Simulation summary

r2SCAN+rVV10 predicts that an O atom (bonded to W, and to Ti of the surface) of intact adsorbed WOCl4 on bare TiN(100) (coverage 0.86 per nm²) has a bonded O–W distance of 1.79 Å, an interatomic distance of the O-Ti bond (adsorbate to substrate) of 2.03 Å and a height above the topmost non-hydrogen atom of the adsorbate-free surface of 2.0 Å.